Task: estimate the hybrid DFT (HSE06) result for Sb2OS2 in No. 36.
Answer: median ħω of optical transitions 4.291 eV

Q: What does WC give for the MoPt2Ge3(110) surface in No. 26 (slab thickness = 10.1 Å)?
A: The workfunction is 4.76 eV.

Q: What does HSE03 give for Ta5W6Mo in No. 71?
A: The DOS within ~0.4 eV of EF is 0.556 states/eV per atom.

Task: estimate the hybrid DFT (HSE06) result for a neutral Al vacancy in Y3IrNi2Al3 in P31m (27-atom cell, from the pure elements) (remark: doubtful: it includes the strain energy of another functional's geometry).
Answer: defect formation enthalpy ΔHf 2.14 eV

Q: What does r2SCAN+SOC give for the (11-20) surface of ScZrSnC in P63mc (8.3 Å film) (remark: doubtful: it includes the strain energy of another functional's geometry)?
A: The E_surf is 1.87 J/m2.

Task: estimate the DFT (PBEsol) result for aluminum at the cobalt position in Ir7Co in No. 225 (1 of 4 replaced).
Answer: energy of substitution -2.12 eV

Task: estimate the HSE12s result for ScV2Ga4 in No. 139.
Answer: DOS within ~0.4 eV of EF 0.379 states/eV per atom

Task: estimate the r2SCAN+SOC result for the Mg3Y4Bi(11-20) surface in No. 166 (slab thickness = 10.6 Å).
Answer: workfunction 3.65 eV

Task: estimate the PBEsol+D3(BJ) result for the AuCu8(101) surface in No. 139 (slab thickness = 9.9 Å) (remark: doubtful: it includes the strain energy of another functional's geometry).
Answer: E_surf 2.66 J/m2

Task: estimate the DFT (r2SCAN) result for the MgNbRuAl(110) surface in No. 216 (slab thickness = 13.3 Å).
Answer: workfunction 4.19 eV

Task: estimate the vdW-DF-cx result for BiSe2Cl4 in No. 2 (remark: doubtful).
Answer: me* 3.78 m_0

Task: estimate the hybrid DFT (HSE06) result for selenium at the zinc position in ZnAl2O4 spinel (dopant: Se, 25%).
Answer: lattice parameter along the a axis 8.180 Å, ⟨d⟩ from the doped site to its 4 NNs 2.144 Å and lattice volume change on a per-atom basis 3.737 %